Calculated properties

DFT-r2SCAN run on Sn₂NiBaGe [I4mm], (101) facet, terminated by half a layer of Ba, with Sn and Ni beneath finished: vacuum work function = 2.69 eV
DFT-r2SCAN run on HfAuGa [P-6m2], (10-11) surface, ending in half a plane of Au over Hf finished: vacuum work function = 4.22 eV
DFT-r2SCAN run on Sn₁₃Ru₄La₃ [Pm-3n], (111) facet, terminated by 3 Sn, with La₃Ru₄ beneath finished: vacuum work function = 3.73 eV
DFT-r2SCAN run on MnSr₂O₃Cl [P4/nmm], (001) facet, Cl-terminated, with Sr beneath finished: vacuum work function = 4.78 eV
DFT-r2SCAN run on Pt₃Ba [R-3m], (0001) facet, terminated by half a layer of Ba, with Pt beneath finished: vacuum work function = 1.55 eV
DFT-r2SCAN run on Nb2Ir2InSb [I-42d], (001) surface, ending in 2 Ir over Nb2InSb finished: vacuum work function = 4.34 eV
DFT-r2SCAN run on Sc₄O [Cmce], (110) facet, terminated by 2 Sc, with 2 Sc beneath finished: vacuum work function = 3.47 eV
r²SCAN+U run on WNb₉O₂₅ [C2], (10-1) facet, terminated by half a layer of O, with NbO beneath finished: vacuum work function = 4.53 eV
DFT-r2SCAN run on iron ditelluride [Pa-3], (111) facet, terminated by 3 Te, with Te beneath finished: vacuum work function = 5.24 eV
DFT-r2SCAN run on ReYbSr₂O₆ [Fm-3m], (311) facet, terminated by O (out of SrO₂), with Re beneath finished: vacuum work function = 3.55 eV
DFT-r2SCAN run on zirconium dodecaboride [Fm-3m], (110) facet, terminated by 5 B, with 5 B beneath finished: vacuum work function = 5.15 eV
DFT-r2SCAN run on Ru₂NdP₂ [I4/mmm], (101) facet, P-terminated, with Ru beneath finished: vacuum work function = 4.75 eV
DFT-r2SCAN run on EuMn2As2 [P-3m1], (10-12) surface, ending in half a plane of Eu over Mn finished: vacuum work function = 2.62 eV
r²SCAN+rVV10 run on Ag₃SiSe₄ [I-42m], (001) facet, terminated by half a layer of Ag, with 2 Se beneath finished: vacuum work function = 5.68 eV
DFT-r2SCAN run on Al₂La₂Ge [Cmcm], (021) facet, La-terminated, with La and Al beneath finished: vacuum work function = 2.58 eV
DFT-r2SCAN run on GaAg₃La₂ [Pmm2], (111) facet, terminated by 2 Ag, with 2 La beneath finished: vacuum work function = 3.02 eV
DFT-r2SCAN run on In₃Rh₄Ti [I4/mmm], (101) facet, terminated by half a layer of Rh, with In beneath finished: vacuum work function = 4.44 eV
DFT-r2SCAN run on HfSe [P-6m2], (10-10) facet, Hf-terminated, with Se beneath finished: vacuum work function = 4.56 eV
DFT-r2SCAN run on Ti5MoC6 [C2/m], (10-1) surface, ending in Ti5MoC6 over Ti5MoC6 finished: vacuum work function = 4.03 eV
DFT-r2SCAN run on Mn₆Mg₄RbO₁₅ [Im-3m], (310) facet, O-terminated, with 2 Mg (out of Mg₂Mn₂O₂), O, Mn (out of Mn₂O₂) and 2 O beneath finished: vacuum work function = 3.98 eV
DFT-r2SCAN run on Pd₅Ge [C2/m], (023) facet, PdGe-terminated, with 8 Pd beneath finished: vacuum work function = 4.99 eV
DFT-r2SCAN run on kesterite-type CZTSe, (001) facet, terminated by half a layer of Se, with CuSn beneath finished: vacuum work function = 5.77 eV
r²SCAN+rVV10 run on ZrYSb [I4/mmm], (101) facet, Sb-terminated, with Zr beneath finished: vacuum work function = 4.27 eV
DFT-r2SCAN run on Co₂SrGeN [Cmcm], (001) facet, Co-terminated, with N beneath finished: vacuum work function = 4.55 eV
DFT-r2SCAN run on Co₄Fe₃Ge₂ [P-3m1], (0001) facet, Co-terminated, with Fe and Fe beneath finished: vacuum work function = 4.52 eV
DFT-r2SCAN run on CoGdSi₂ [Cmcm], (010) facet, Si-terminated, with Gd beneath finished: vacuum work function = 4.59 eV
DFT-r2SCAN run on PtCo₂ [C2/m], (001) facet, terminated by half a layer of Co, with Pt beneath finished: vacuum work function = 4.68 eV
DFT-r2SCAN run on D03 WTa₃ [Fm-3m], (111) facet, terminated by half a layer of Ta, with Ta and W beneath finished: vacuum work function = 3.90 eV
DFT-r2SCAN run on AgLa₃ [P4/mmm], (102) facet, La-terminated, with LaAg beneath finished: vacuum work function = 2.98 eV
DFT-r2SCAN run on NaAg2 [Fd-3m], (111) surface, ending in Na over 3 Ag finished: vacuum work function = 2.43 eV
DFT-r2SCAN run on RuFe₃Sr₄O₁₂ [P4/mmm], (001) facet, FeRuO₄-terminated, with Sr₂O₂ beneath finished: vacuum work function = 5.34 eV
DFT-r2SCAN run on ScNi2Si2 [I4/mmm], (001) surface, ending in Sc over Si finished: vacuum work function = 3.18 eV